{"formula": "amorphous In-Ga oxide (In:Ga = 2:1)", "case": "O atom (of a hydroxyl; neighbours In at 2.20 Å (which has 6 O), In at 2.20 Å (7 O), In at 2.48 Å (6 O); H at 0.989 Å; 0.99 Å from the defect) at interstitial H (charge +1; as a hydroxyl; nearest metals In at 2.5 Å, In at 2.6 Å, Ga at 2.6 Å, In at 3.0 Å and In at 3.3 Å), 1 eV broadening, energy scale calibrated to ZnO's measured peak", "xc": "r2SCAN with half a core hole", "remark": "such values missed their lab check; a learned potential made the glass", "O K-edge absorption onset at a cross section of 0.25 Mb [eV]": 533.36, "centre of gravity of the oxygen K-edge X-ray absorption spectrum over 528–548 eV [eV]": 539.85, "O K-edge XAS peak position (1st of 2 peaks) [eV]": 534.8, "O K-edge XAS peak position (peak 2 of 2) [eV]": 539.4}
{"formula": "amorphous InGaZnO4 (cooled at 3 K/ps)", "case": "O atom (of a hydroxyl; neighbours Ga at 1.94 Å (which has 5 O), In at 2.29 Å (6 O), In at 2.62 Å (6 O); H at 0.972 Å; 0.97 Å from the defect) at interstitial H (charge +1; as a hydroxyl; nearest metals Ga at 2.5 Å, In at 2.7 Å, Ga at 2.9 Å, In at 3.1 Å and Zn at 3.1 Å), 1 eV broadening, energy scale calibrated to ZnO's measured peak", "xc": "r2SCAN with a full core hole", "remark": "such values missed their lab check; a learned potential made the glass", "O K-edge absorption onset at a cross section of 0.25 Mb [eV]": 533.68, "centre of gravity of the oxygen K-edge X-ray absorption spectrum over 528–548 eV [eV]": 538.94, "O K-edge XAS peak position (1st of 2 peaks) [eV]": 535.5, "O K-edge XAS peak position (peak 2 of 2) [eV]": 539.0}
{"formula": "amorphous multicomponent oxide with In, Ga and Zn cations in a mole ratio of 2:3:1", "case": "O atom (neighbours Ga at 1.85 Å (which has 5 O), Ga at 1.87 Å (5 O), In at 2.21 Å (5 O)), defect-free, melt-quenched sample 8, broadened by 1 eV, energy scale aligned to the experimental peak of ZnO", "xc": "r2SCAN with half a core hole", "remark": "such values missed their lab check; a learned potential made the glass", "O K-edge absorption onset at a cross section of 0.25 Mb [eV]": 532.20, "centre of gravity of the oxygen K-edge X-ray absorption spectrum over 528–548 eV [eV]": 539.12, "O K-edge XAS peak position (1st of 3 peaks) [eV]": 534.4, "O K-edge XAS peak position (peak 2 of 3) [eV]": 539.4, "O K-edge XAS peak energy E_peak (3rd of 3) [eV]": 545.4}